Computed values

When a Fm-3m Na2S(111)/Pnma Sb2Se3(100) stack is calculated with r2SCAN+rVV10, the work of separation W_sep is 0.23 J/m2, the minimum interfacial distance is 2.96 Å and the interfacial dipole is -0.71 eV.

We ran HSE06 hybrid DFT on Tl in place of Ge or Si at the interface of Ge on Si(111) (1.95×10¹⁴ per cm²) and found that its interfacial segregation energy (Si bulk reference) is -0.37 eV, its interfacial segregation energy (Ge bulk reference) is 0.06 eV and its E(impurity in Ge) − E(impurity in Si) is -0.43 eV.

When an Im-3m W(110)/P4mm PbTiO3(100) stack is calculated with r2SCAN+rVV10 (remark: this method failed a lab check: work of separation), the work of separation W_sep is 2.25 J/m2.

We ran r2SCAN+rVV10 on a P-62m TaN(10-10)/I41/a BaAu2O4(110) stack (remark: this method failed a lab check: work of separation) and found that its work of separation W_sep is 5.02 J/m2.